compound & space group & case & theory & remark & formation energy [eV] \\
\hline
Pb7S3Se3Te & P1 & neutral Se vacancy (site 2 of 3), 28-atom cell, from the pure elements & LDA & doubtful: it includes the strain energy of another functional's geometry & 2.40 \\